Simulation summary

## TiO2 (anatase, 16 f.u.) with Lu on 1 of the Ti sites and 1 H in interstitial positions, lowest-energy configuration found, zero stress, space group Pm
r²SCAN+rVV10 results
remark: not checked against measurements
CN_eff(Lu): 5.9
maximum atomic displacement of Lu relative to its ideal position: 0.02 Å
maximum atomic displacement of O relative to its ideal position: 0.49 Å
average distance from H to its bonded neighbors: 0.974 Å
minimum H bond distance d_min: 0.974 Å
CN_eff(H): 1

## Lu-substituted polar orthorhombic Hf0.5Zr0.5O2 with Lu on 6.25% of cation sites and 1.56% of the O sites vacant to compensate it, +2% biaxial strain relative to the polar phase's (001) plane, lowest-energy orientation for this phase, one Hf15Zr15Lu2O63 SQS cell
r²SCAN+rVV10 results
CN_eff(Lu): 6.3
mean bond length at Lu sites: 2.230 Å
CN_eff(Hf): 6.6
mean bond length at Hf sites: 2.139 Å
CN_eff(Zr): 6.5
mean bond length at Zr sites: 2.149 Å